Simulation summary

According to HSE06 hybrid DFT, W on Hf's site next to interstitial H in monoclinic HfO2 in P21/c (net spin 1 μB at charge +2 and 2 μB at charge +1, in a metastable form at charge +1) (remark: the pair isn't bound at some charges; the host also self-traps holes; such values missed their lab check) has an emission width at 0 K (hole capture at charge +1) of 0.54 eV.
At the HISS level, a nearest-neighbor B_Si–Ga_Si pair in Si (total magnetic moment 1 μB for q = -1 and 0 μB for q = -2) (remark: the pair isn't bound at some charges; such values missed their lab check) shows an emission width at 0 K (electron capture at charge -1) of 0.24 eV and an emission width at 0 K (hole capture at charge -2) of 0.15 eV.